Relaxed structures from a DFT study of one NO molecule on free-standing monolayer 1H-MoS2 with a vacancy of one Mo and all its six S neighbours

They can include metastable forms, forms that only their symmetry keeps from distorting, and reference structures, such as a clean host or a free molecule. Many lattices were held, and may come from another functional. Learned potentials proposed many of the starting structures, and made any amorphous part.

A sheet (26 Mo, 1 N, 1 O and 48 S atoms, net moment 6.9 μB), relaxed in r2SCAN+rVV10:
76
Lattice="14.2902 8.2505 0 -14.2902 8.2505 0 0 0 17" pbc="T T F"
S -4.713 4.532 5.801
S -1.551 4.527 5.784
S 1.552 4.526 5.784
S 4.715 4.531 5.801
S -7.918 4.575 5.795
S 7.919 4.575 5.795
S -9.6 7.328 5.782
S -6.358 7.323 5.798
S -3.162 7.341 5.797
S 3.164 7.341 5.798
S 6.36 7.324 5.799
S 9.6 7.328 5.781
S 0.001 7.356 5.795
S -11.362 9.92 5.828
S 11.363 9.921 5.827
S -8.012 10.072 5.807
S -4.771 10.099 5.799
S 4.773 10.098 5.8
S 8.014 10.073 5.807
S -1.563 10.157 5.805
S 1.564 10.157 5.805
S -3.155 12.899 5.776
S 3.157 12.899 5.776
S 0.001 13.139 5.841
Mo -1.399 2.757 7.346
Mo 1.4 2.757 7.347
Mo 0 5.495 7.349
Mo 3.149 5.485 7.35
Mo -11.203 8.052 7.349
Mo 11.205 8.052 7.347
Mo -4.65 2.693 7.351
Mo 4.652 2.693 7.351
Mo -9.526 5.505 7.352
Mo -6.32 5.475 7.351
Mo -3.148 5.485 7.35
Mo 6.322 5.475 7.351
Mo 9.528 5.505 7.351
Mo -7.972 8.234 7.351
Mo 7.973 8.234 7.351
Mo -4.765 8.254 7.351
Mo -1.579 8.289 7.35
Mo 1.58 8.289 7.35
Mo 4.766 8.253 7.351
Mo -6.387 10.993 7.351
Mo -3.171 11.037 7.352
Mo 3.172 11.037 7.352
Mo 6.389 10.993 7.351
Mo 0 11.129 7.351
Mo -1.734 13.913 7.351
Mo 1.736 13.912 7.351
S -4.712 4.531 8.901
S -1.549 4.523 8.914
S 1.551 4.523 8.914
S 4.713 4.532 8.901
S -7.918 4.575 8.908
S 7.92 4.576 8.907
S -9.604 7.329 8.919
S -6.358 7.324 8.903
S -3.162 7.34 8.903
S 3.164 7.34 8.902
S 6.359 7.324 8.904
S 9.606 7.329 8.919
S 0.001 7.354 8.905
S -11.366 9.919 8.871
S 11.368 9.919 8.872
S -8.014 10.073 8.895
S -4.771 10.098 8.903
S 4.773 10.097 8.903
S 8.015 10.073 8.896
S -1.563 10.156 8.897
S 1.563 10.156 8.897
S -3.154 12.901 8.927
S 3.156 12.9 8.927
S 0.001 13.138 8.861
O -0.002 16.443 10.138
N -0.12 0.32 11.224

A sheet (26 Mo, 1 N, 1 O and 48 S atoms, net moment 1 μB), relaxed in r2SCAN+rVV10:
76
Lattice="14.2902 8.2505 0 -14.2902 8.2505 0 0 0 17" pbc="T T F"
S 1.593 4.515 6.931
S -7.941 4.585 6.946
S 4.761 4.562 6.946
S 7.964 4.596 6.948
S -9.593 7.327 6.926
S 6.346 7.332 6.948
S 9.561 7.373 6.947
S 11.145 10.03 6.914
S -7.961 10.092 6.947
S -4.755 10.095 6.944
S 3.165 12.876 6.929
S -1.584 4.512 6.958
S -4.77 4.573 6.954
S -6.37 7.344 6.95
S -3.177 7.332 6.951
S -0.001 7.311 6.956
S 3.167 7.328 6.951
S -11.226 9.945 6.957
S -1.566 10.11 6.963
S 1.563 10.113 6.961
S 4.748 10.088 6.951
S 7.927 10.085 6.958
S -3.085 12.882 6.952
S 0.069 13.034 6.971
O 12.852 7.492 8.066
N -0.005 1.742 8.539
Mo -1.631 2.66 8.487
Mo 1.544 2.72 8.499
Mo -9.533 5.507 8.502
Mo -6.36 5.504 8.507
Mo -3.178 5.489 8.504
Mo 0.019 5.458 8.507
Mo 3.177 5.479 8.503
Mo 6.354 5.496 8.503
Mo 9.569 5.527 8.499
Mo -11.168 8.062 8.496
Mo -1.583 8.25 8.509
Mo 4.756 8.25 8.509
Mo 11.132 8.242 8.497
Mo -7.974 8.259 8.501
Mo -4.77 8.26 8.506
Mo 1.577 8.252 8.509
Mo 7.928 8.252 8.515
Mo -9.555 10.981 8.498
Mo -6.349 11.005 8.501
Mo -3.165 11.014 8.509
Mo 3.165 11.016 8.505
Mo 6.338 11.005 8.51
Mo 9.521 10.986 8.512
Mo 0.002 11.079 8.509
Mo -1.571 13.882 8.487
Mo 1.722 13.884 8.482
S -1.588 4.491 10.042
S -11.224 9.945 10.039
S -3.098 12.889 10.041
S 0.048 13.061 10.022
S 1.595 4.506 10.078
S -7.946 4.591 10.068
S -4.768 4.578 10.06
S 4.762 4.557 10.057
S -9.599 7.33 10.075
S -6.374 7.349 10.06
S -3.179 7.329 10.063
S 0 7.309 10.062
S 3.167 7.323 10.065
S 6.343 7.327 10.069
S 9.562 7.352 10.061
S 11.151 10.01 10.086
S -7.964 10.093 10.053
S -4.759 10.097 10.065
S -1.569 10.113 10.057
S 1.566 10.115 10.054
S 4.743 10.091 10.067
S 7.927 10.087 10.069
S -6.323 12.846 10.051
S 3.144 12.891 10.066

A sheet (26 Mo, 1 N, 1 O and 48 S atoms, net moment 7 μB), relaxed in r2SCAN+rVV10:
76
Lattice="14.2902 8.2505 0 -14.2902 8.2505 0 0 0 17" pbc="T T F"
S -4.706 4.536 5.807
S -1.543 4.526 5.794
S 1.557 4.525 5.795
S 4.719 4.536 5.808
S -7.91 4.58 5.801
S 7.924 4.58 5.801
S -9.595 7.334 5.789
S -6.351 7.327 5.805
S -3.155 7.342 5.805
S 3.169 7.342 5.805
S 6.365 7.327 5.805
S 9.608 7.334 5.789
S 0.007 7.356 5.803
S -11.357 9.927 5.835
S 11.371 9.926 5.835
S -8.006 10.076 5.813
S -4.765 10.101 5.806
S 4.78 10.101 5.805
S 8.02 10.077 5.813
S -1.557 10.159 5.811
S 1.57 10.158 5.81
S -3.152 12.902 5.782
S 3.165 12.901 5.781
S 0.005 13.146 5.844
Mo -4.645 2.697 7.357
Mo 4.659 2.697 7.357
Mo -1.395 2.758 7.356
Mo 1.409 2.756 7.357
Mo -9.518 5.509 7.357
Mo -6.313 5.479 7.357
Mo -3.14 5.488 7.357
Mo 0.007 5.495 7.357
Mo 3.154 5.489 7.357
Mo 6.327 5.479 7.357
Mo 9.532 5.509 7.357
Mo -11.198 8.06 7.357
Mo 11.21 8.058 7.357
Mo -7.965 8.238 7.357
Mo 7.979 8.238 7.357
Mo -4.758 8.257 7.357
Mo -1.572 8.292 7.356
Mo 1.586 8.292 7.356
Mo 4.772 8.257 7.356
Mo -6.381 10.997 7.357
Mo -3.165 11.04 7.357
Mo 3.179 11.039 7.355
Mo 6.395 10.998 7.356
Mo 0.007 11.133 7.356
Mo -1.73 13.917 7.355
Mo 1.742 13.915 7.354
S -4.705 4.536 8.907
S -1.543 4.526 8.92
S 1.558 4.526 8.92
S 4.719 4.536 8.907
S -7.91 4.58 8.913
S 7.924 4.58 8.913
S -9.595 7.334 8.925
S -6.35 7.327 8.909
S -3.155 7.342 8.908
S 3.17 7.343 8.908
S 6.364 7.328 8.909
S 9.608 7.333 8.926
S 0.007 7.356 8.91
S -11.355 9.928 8.88
S 11.368 9.928 8.878
S -8.006 10.077 8.901
S -4.765 10.101 8.908
S 4.779 10.102 8.907
S 8.02 10.077 8.901
S -1.556 10.159 8.902
S 1.57 10.159 8.902
S -3.15 12.903 8.932
S 3.164 12.902 8.93
S 0.006 13.145 8.866
O -0.013 0.011 10.123
N -0.302 16.284 11.219
